Calculated properties

Crystal & Space group & Case & Functional & Remark & EB(Mo 3d) − EB(Mo 3d, perfect crystal) [eV] \\
\hline
molybdenite (moly disulfide) & P6_3/mmc & C-C pair (C(S)–C(S)), 2H polytype, at the measured lattice, charge -2, atom: Mo with 2 C at 2.03 Å and 4 S at 2.39 Å, 2.0 Å from the defect & HSE06 ΔSCF on r2SCAN geometries & such values missed their lab check, which had only other elements & -1.25 \\